{"compound": "AgF3", "space_group": "P6122", "method": "r²SCAN", "energy cost of F₂ loss [eV per molecule]": 1.06, "first-step weight loss due to F₂ release [%]": 3.8}